Simulation summary

Within HSE, Na3TaSe4 [I-42m] (at 1.5 GPa) is found to have a calculated direct band gap of 3.439 eV.

RbNaZn2Sb2 [P-3m1] (on the lattice of RbNaZn2As2) was studied in PBE0, where its calculated direct band gap equals 1.876 eV.

cubic CaHe2TiF6 [Fm-3m] (same cell size and shape as CaHe2ZrF6) was studied in MS2, where its calculated direct band gap equals 5.210 eV.

Within DD-RSH-CAM, monoclinic MgLiKO2 [C2/m] is found to have a calculated direct band gap of 7.420 eV.

Ca2AsPS6 [R3] (+1% biaxial strain in the (0001) plane, other dimensions held) was studied in HSE06+D3, where its calculated direct band gap equals 3.546 eV, its strain energy per atom equals 1.025 meV atom⁻¹ and its mean in-plane stress σ_∥ (positive = tensile) equals 0.789 GPa.

Within LDA, NaSnGaF6 [P3] is found to have a calculated direct band gap of 4.226 eV.

Within r2SCAN+rVV10, orthorhombic HfSn3O8 [Immm] (same cell size and shape as Sn3GeO8) is found to have a calculated direct band gap of 3.266 eV.

HfZrSnS6 [R3] (at 0.5 GPa) was studied in LDA, where its calculated direct band gap equals 0.870 eV.

ZnTiO3 [P-1] (+2% biaxial strain in the (001) plane) was studied in LDA, where its calculated direct band gap equals 3.111 eV. When unstrained ZnTiO3 (R-3) is measured, the band gap is 3.1 eV.

Within HSE, InAl5As3P3 [P3m1] is found to have a calculated direct band gap of 2.046 eV and a directionally averaged hole effective mass (harmonic mean) of 0.314 mₑ.

In2AlGaAs2Sb2 [Pm] was studied in B3LYP, where its calculated direct band gap equals 0.516 eV.

Within HSE, tetragonal GaFrO2 [I-42d] (same cell size and shape as FrInO2) (remark: doubtful) is found to have a calculated direct band gap of 3.159 eV.

Within vdW-DF3-opt1, cubic SnBi12O20 [I23] is found to have a calculated direct band gap of 2.770 eV.

cubic ZnRa2TeO6 [Fm-3m] was studied in HISS, where its calculated direct band gap equals 3.642 eV, its G_Hill equals 41.11 GPa, its VRH-averaged elastic modulus E equals 111.8 GPa, its elastic constant C11 equals 145.0 GPa, its elastic constant C12 equals 127.8 GPa and its elastic constant C44 equals 99.46 GPa.

tetragonal Ca5OSe4 [I-4m2] (same cell size and shape as Cd5OSe4) was studied in r2SCAN+D3(BJ), where its calculated direct band gap equals 3.049 eV.

Within HSE, monoclinic Li2SiSe3 [Cc] is found to have a calculated direct band gap of 3.551 eV.